Calculated properties

rhombohedral LaH2I [R-3m] by LDA → electron effective mass 2.00 electron masses
Lu2SiO5 [P21/c], H substituting for O (site 2 of 5), 1 in 20 by HLE16 → net spin moment of the cell 0.999 μB, largest spin moment on one atom 0.242 μB
monoclinic La3AuAl3 [C2/m], neutral missing La atom (VLa) (next to 6 Al, 2 Au and 3 La), 42-atom cell, from the pure elements by HSE06 (remark: doubtful: it includes the strain energy of another functional's geometry) → formation energy 1.99 eV
rhombohedral Mn2Ni3Ge [R-3m] by PBEsol → density of states within about 0.4 eV of the Fermi level 0.688 states/eV per atom, spin polarisation near the Fermi level -20.77 %, largest spin moment on one atom 3.584 μB
monoclinic HfTiSnS6 [Cm], isolated sheet, 3 layers by r2SCAN+D3(BJ) → electron effective mass 0.57 electron masses
monoclinic ordered Sn0.5Ge0.1875Si0.3125 [Pm], Bi on the Sn site (BiSn) (site 7 of 8), 1 in 16 by r²SCAN → lattice constant a 8.630 Å, lattice constant b 4.280 Å, lattice constant c 12.78 Å, mean distance from the doped site to its 4 nearest neighbours 2.850 Å, change in volume per atom 1.013 %
Sr2AgPdNi7Au [P-6m2] by PBEsol → magnetic moment 0.23 μB per atom
PdNi4, slab model of the (110) surface, about 8 Å thick ({210} on the underlying cubic axes), with Pt for the outermost Ni by LDA → magnetic moment 0.55 μB per atom